[HSE06@PBE] GaAlN2 (#8), (010)-oriented surface, d_slab = 6.3 Å: calculated minimum direct band gap = 3.572 eV
[HISS] NaSnF2Cl (P21/m), (001) surface, 7.7 Å film: calculated minimum direct band gap = 5.369 eV
[HSE06] InGaWO6 (P-421m), (100) surface, 9.4 Å film: calculated minimum direct band gap = 3.218 eV
[HISS] SrSbS2I (#11), (110)-oriented surface, d_slab = 8.4 Å (remark: doubtful: the cells may differ in a second way, such as a distortion that only some of them made, so their differences needn't come from the stated change): calculated minimum direct band gap = 3.332 eV
[HSE06] Ti3In2Se6 (#12), (010)-oriented surface, d_slab = 5.3 Å: calculated minimum direct band gap = 0.934 eV
[HSE06] InGa2AlSe6 (#15): calculated minimum direct band gap = 1.069 eV
[HISS] Sc2GaAlN4 (#12), (010)-oriented surface, d_slab = 4.6 Å: calculated minimum direct band gap = 1.932 eV
[HSE06] CaZnAsH (#166), (11-20)-oriented surface, d_slab = 10.2 Å: calculated minimum direct band gap = 1.872 eV